Computed values

According to r²SCAN, ordered Ga2Te2.5Se0.5 [P1] has a direction-averaged hole mass mh (harmonic mean) of 0.308 m0 and a Ga2Se3–Ga2Te3 mixing energy (Cc endmembers as reference) of 3.479 meV per atom. At the LDA level, the LiRuO3 (001) surface [P2_1/m] (21.3 Å thick layer) (remark: doubtful: it includes the strain energy of another functional's geometry) shows a specific surface energy of 1.11 J m-2. According to PBEsol, Ti2PtNi2 [P4/mbm] has a bulk modulus K of 205 GPa. According to r²SCAN+SOC, a Ta dopant on an Al site (Ta_Al) (next to 3 C) in Al8C3N4 [R-3m] (1/24 substitution) (remark: doubtful: it includes the strain energy of another functional's geometry) has a substitution energy E_sub of 1.20 eV. According to r²SCAN, UAu2Al2 [Cmme] (remark: not the ground state; doubtful: it includes the strain energy of another functional's geometry) has an E_f of -0.53 eV/atom. At the HSE06 level, the (0001) surface of CdO (cadmium oxide) [P6_3/mmc] (7.1 Å thick layer) shows an E_vac − E_CBM of 4.23 eV. According to r²SCAN+rVV10, a neutral Ag vacancy (site 2 of 2) in Pd3Ni3Ag2Sn4 [P2/m] (24-atom cell, from the pure elements) (remark: doubtful: it includes the strain energy of another functional's geometry) has a defect formation energy of 0.49 eV. According to r²SCAN, the RhAg8 (001) surface [I4/mmm] (6.1 Å thick layer) (remark: doubtful) has a vacuum work function of 4.34 eV. According to MS0, a Sn dopant on a Mo site (Sn_Mo) in 2H-molybdenum diselenide (1/8 substitution) has a net spin magnetization integrated over the cell of 2 μB and a largest single-site spin moment (m_max) of 0.486 μB. According to r²SCAN+rVV10, a sheet of Hf3Zr2S2Se8 [Cm] (2 layers) has an E_vac − E_VBM of 6.01 eV. At the r²SCAN level, the Ti2CoCu (110) surface [Fm-3m] (6.3 Å thick layer) shows a vacuum work function of 4.06 eV. When MnSn2 (I4/mcm) is measured, the ordered moment is 2.33 μB (tetragonal, for Mn, 4.2 K). According to r²SCAN+rVV10, MnSn2 (manganese distannide) [I4/mcm] has an electronic density of states near the Fermi level (within about 0.4 eV) of 0.598 states/eV per atom, a spin polarization near the Fermi level of -35.77 % and a largest single-site spin moment (m_max) of 3.691 μB. At the optB88-vdW level, a Si dopant on an Al site (Si_Al) (6-fold site) in Y3Pd2Al7 [R-3m] (x_Si = 14.3%) (remark: doubtful: the average over energy may be far from the value at the Fermi level itself, and can even change the other way) shows an electronic density of states near the Fermi level (within about 0.4 eV) of 0.438 states/eV per atom. According to r²SCAN-L, an As dopant on a P site (As_P) in TaP (tantalum phosphide) [I4_1md] (1/18 substitution) (remark: doubtful: it includes the strain energy of another functional's geometry) has a substitution energy E_sub of 0.88 eV. At the PBEsol+DMFT level, the MnNi3Zn2 (10-10) surface [P-3m1] (3.5 Å thick layer) shows a long-time d-shell moment in the paramagnet (maximum over sites) of 3.902 μB and a max. d-shell μ_inst of 3.982 μB. According to N12-SX, the Cd2HgSeTe2 (010) surface [Cm] (6.8 Å thick layer) has an E_vac − E_CBM of 3.57 eV. At the HSE06 level, the (11-20) surface of NiPtBi2 [P-3m1] (4.3 Å film) shows an electronic density of states near the Fermi level (within about 0.2 eV) of 0.337 states/eV per atom. According to HSE06+D3(BJ), an ultrathin sheet of USb2O6 [C2/m] (1-layer slab) has a calculated minimum vertical band gap of 3.790 eV. According to r²SCAN, a neutral Se-site vacancy (V_Se) (next to 3 In and 1 Sn) in SnGeIn4Se8 [R3m] (28-atom host supercell, chemical potentials taken from the elemental phases) has a defect formation energy of 0.69 eV. According to HISS, Ga3AlP2As2 [Cmm2] has a calculated largest energy gap near the Fermi level of 2.179 eV and a calculated energy gap between occupied and unoccupied states of 2.179 eV. At the HSE06 level, a (110) film of EuIn4 (about 9 Å thick) shows a calculated bandgap of 0.00 eV. According to PBEsol+DMFT, the L12 Fe3Ga (311) surface [Pm-3m] (4.3 Å thick layer) has a long-time d-shell moment in the paramagnet (maximum over sites) of 2.379 μB and a max. d-shell μ_inst of 2.655 μB. Experiment gives bulk CoPS (pyrite-type derivative, tetragonal) a band gap of 0.4 eV (298 K). According to HISS, the (010) surface of CoPS (cobalt phosphosulfide) [Pmn2_1] (8.7 Å thick layer) has a calculated bandgap of 0.00 eV. According to LDA, a Sb dopant on a Mg site (Sb_Mg) in chalcopyrite magnesium silicon arsenide [I-42d] (1/16 substitution) (remark: doubtful: it includes the strain energy of another functional's geometry) has a substitution energy E_sub of 2.92 eV. At the LDA level, a neutral Sc vacancy in ScHfAg4 [P4/mmm] (24-atom cell) shows an electronic density of states near the Fermi level (within about 0.4 eV) of 0.553 states/eV per atom. At the optB88-vdW level, the SrIrCuZn (11-20) surface [R3m] (6.4 Å thick layer) (remark: doubtful: it includes the strain energy of another functional's geometry) shows a specific surface energy of 1.14 J m-2. At the r²SCAN level, Si substituting for Al (next to 4 P) in InAl2P2Sb [Imm2] (1 in 10) shows an a-axis length of 4.107 Å, a b lattice parameter of 4.170 Å, a cell parameter along the c axis of 17.32 Å, a ⟨dNN⟩ (dopant site, 4-fold coordination) of 2.346 Å and a relative change in volume per atom of -0.454 %. According to PBEsol, the (100) surface of Ca2Ir2Ni [Immm] (4.3 Å film) has a calculated bandgap of 0.00 eV. According to r²SCAN, Y8Co3IrPd2 [Pm] has a calculated bandgap of 0.00 eV. According to MVS, the Pd2TeSe6 (0001) surface [P-31m] (9.7 Å thick layer) has a vacuum work function of 5.45 eV. At the PBEsol+DMFT level, V5O12 [P1] shows a long-time d-shell moment in the paramagnet (maximum over sites) of 0.855 μB and a max. d-shell μ_inst of 1.609 μB. According to r²SCAN+D3(BJ), the In4GaAs4Sb (100) surface [Imm2] (8.6 Å thick layer) has an E_vac − E_CBM of 3.96 eV.